DFT results

ωB97M-V//r²SCAN+rVV10 run on amorphous SiO2 surface bearing 4.1 OH groups per nm², TiI4 adsorbed, 1.45 nm² supercell (remark: not checked against measurements; one patch of a glass that a learned potential made; the slab has a lower form) finished: energy change on adsorption of the intact molecule (negative if bound) = -0.90 eV